Ag2Ga [P-62m], +0.5% biaxial strain in the (0001) plane by WC (remark: doubtful) → N(E) within ~0.2 eV of E_F 0.295 states/eV per atom
Pd4SnN4 [P-43m] by PET-OMat-S (machine-learned potential) (remark: without LO-TO splitting) → ω_max(Γ) 426 cm^-1
GaSbO4 [P3121] by MACE-MPA-0 (machine-learned potential) → volume 16.1 Å³/atom
ordered Hg0.5Zn0.5S [R3m], +3% biaxial strain in the (0001) plane by PBE+D3(BJ) → volume 23.3 Å³/atom